First-principles data

- a-SiO₂ with a surface OH coverage of 4.1 per nm², reaction [CH2O3S]H* + RuO4 → [CH2O3S]ORuO2(OH)* at a full inhibitor layer of methanesulfonic acid (bound by MeSO3H + OH* → CH3SO3* + H2O; 3.4 per nm²), less one molecule per cell,, supercell area 1.45 nm², p_gas = 10 Pa: transition-state theory on ωB97M-V//r2SCAN+rVV10 (remark: not checked against measurements; an unconfirmed saddle; one patch of a glass that a learned potential made; the slab has a lower form; with estimated vibrations) lg(r_net / s⁻¹) per site, competing pathways excluded, T = 150 °C -10.7, lg(r_net / s⁻¹) per site, competing pathways excluded, T = 250 °C -8.7, lg(r_net / s⁻¹) per site, competing pathways excluded, T = 350 °C -7.2
- bare Ru(0001), reaction [C2H5O]* + Ru(EtCp)2 → EtCp* + [C2H5O]Ru(EtCp) (Ru(EtCp)2 = bis(ethylcyclopentadienyl)ruthenium) at a full inhibitor layer of ethanol (bound by EtOH → C2H5O* + ½ H2; 5.7 per nm²), less one molecule per cell,, 1.57 nm² cell, gas at 10 Pa: transition-state theory on optB88-vdW//r2SCAN+rVV10 (remark: not checked against measurements; from a constrained structure, not a true saddle; the separated products may be too high; with estimated vibrations) lg(r_net / s⁻¹) per site, competing pathways excluded, T = 150 °C -25.0, lg(r_net / s⁻¹) per site, competing pathways excluded, T = 250 °C -20.5, lg(r_net / s⁻¹) per site, competing pathways excluded, T = 350 °C -17.5